Calculated properties

[r²SCAN+rVV10] K2CaMgSb2 (space group P-4m2), at 600 K: phonon frequency below which 50% of the heat is carried for a grain size of 100 nm = 45 cm-1, phonon frequency below which 90% of the heat is carried for a grain size of 100 nm = 123 cm-1
[r²SCAN+U+rVV10] VBr₃ (space group P1̄): Δa/a0 in percent at a ΔV/V0 of 1% = 0.21, axial strain εb (%) at a volume strain of 1% = 0.21, relative change in cell parameter c (%) for a relative volume change of 1% = 0.48
[HSE06 with spin–orbit coupling] PtGeSeS₂ (space group C2/m): thermoelectric power of the undoped crystal at 900 K = -447 uV/K
[DFT (r2SCAN)] Cu3In3O8 (space group P21/c), at 600 K: median MFP of heat-carrying phonons = 32 nm, median vg (heat carriers) = 2.8 km s⁻¹, median τph (heat carriers) = 9.0 ps
[HSE06 with spin–orbit coupling] CaSi₂O₅ (space group P1̄), negative charge carriers (e⁻): Seebeck coefficient at 300 K and a carrier concentration of 1e+18 cm⁻³ = -392 uV/K, Seebeck coefficient at 300 K and a carrier concentration of 1e+19 cm⁻³ = -202 uV/K, Seebeck coefficient at 300 K and a carrier concentration of 1e+20 cm⁻³ = -63 uV/K
[DFT (r2SCAN)] CaFe2O4-type SrSc₂O₄, T = 600 K: intragranular κ_lat along the a axis (grain size 100 nm) = 2.3 W/m·K, κL along b in a single 100 nm grain = 4.9 W/m·K, κL along c in a single 100 nm grain = 2.2 W/m·K
[r²SCAN with spin–orbit coupling] WO₃ (space group Cmcm): intrinsic σ/τ at 900 K = 0.00033 ×10¹⁸ per Ω m s
[r²SCAN+U] SrCaMnGaO₅ (space group C2): rms vibrational amplitude of O in the a direction at 298 K = 0.087 Å, square root of the b-axis mean-square displacement of O at 298 K = 0.088 Å, √⟨u_c²⟩ of O at 298 K = 0.087 Å
[r²SCAN+rVV10] BaGaSb (space group P3m1), T = 300 K: cubic anharmonicity of the forces at classical thermal amplitudes as a percentage of the harmonic term = 19, 4ph percentage of the scattering rate of heat-carrying modes = 8, wave-like tunneling share of κL in percent = 1
[DFT (r2SCAN)] Li₂SiF₆ (space group P321): vibrational free energy F_vib at T = 50 K = 71 meV atom⁻¹, vibrational free energy F_vib at T = 100 K = 70 meV atom⁻¹, vibrational free energy F_vib at T = 200 K = 62 meV atom⁻¹, vibrational free energy F_vib at T = 298 K = 47 meV atom⁻¹, vibrational free energy F_vib at T = 600 K = -33 meV atom⁻¹, vibrational free energy F_vib at T = 1000 K = -193 meV atom⁻¹
[PBEsol+U] TiVO4 (space group C2/m): optical permittivity ε_opt = 6.62, ionic dielectric constant = 19.7, optical index n = 2.57, double refraction = 0.108, below-gap reflectance = 0.194, optical polarizability = 10.9 Å³ per formula unit
[HSE06 with spin–orbit coupling] schiavinatoite (NbBO₄), hole transport: peak τ-scaled power factor σS²/τ at 300 K = 9.7 ×10¹⁰ W/(m K² s), peak τ-scaled power factor σS²/τ at 600 K = 24 ×10¹⁰ W/(m K² s), peak τ-scaled power factor σS²/τ at 900 K = 43 ×10¹⁰ W/(m K² s)
[DFT (r2SCAN)] In₃S₄ (space group Fd3̄m): average on-site harmonic force constant for indium = 96 N/m, average on-site harmonic force constant for sulfur = 80 N/m
[HSE06 with spin–orbit coupling] In₂AlP₃ (space group I4̄m2), hole transport: Seebeck coefficient at 300 K and a carrier concentration of 1e+18 cm⁻³ = 468 uV/K, Seebeck coefficient at 300 K and a carrier concentration of 1e+19 cm⁻³ = 279 uV/K, Seebeck coefficient at 300 K and a carrier concentration of 1e+20 cm⁻³ = 125 uV/K, Seebeck coefficient at 300 K and a carrier concentration of 1e+21 cm⁻³ = 50 uV/K
[DFT (r2SCAN)] MgZnTi₂O₆ (space group R3): Δa/a0 in percent at a ΔV/V0 of 1% = 0.27, relative change in cell parameter c (%) for a relative volume change of 1% = 0.46
[r²SCAN with spin–orbit coupling] CsCl-type ScRh, negative charge carriers (e⁻) (remark: The undoped crystal's own electrons and holes change the coefficient by 10 μV/K or more up to 10²¹ per cm³ at 300 K, up to 10²¹ at 600 K and up to 10²¹ at 900 K, and the second set's often at heavier doping and lower temperature too. Those values hang on the overlap, and on giving electrons and holes the same relaxation time): peak τ-scaled power factor σS²/τ at 300 K = 0.76 ×10¹⁰ W/(m K² s), peak τ-scaled power factor σS²/τ at 600 K = 4.3 ×10¹⁰ W/(m K² s), peak τ-scaled power factor σS²/τ at 900 K = 10 ×10¹⁰ W/(m K² s)